Simulation summary

Within r2SCAN shifted to the HSE06 gap + spin-orbit coupling, PaRbTe3 in P63/mmc, no. 194 is found to have a refractive index extrapolated to infinite wavelength of 3.16, a high-frequency dielectric constant of 9.98, a refractive index at 589 nm of 2.66, a birefringence Δn at long wavelengths of 0.408, a birefringence at a wavelength of 589 nm of 0.098 and a lowest photon energy with direct absorption coefficient α_dir ≥ 1 μm⁻¹ of 0.55 eV.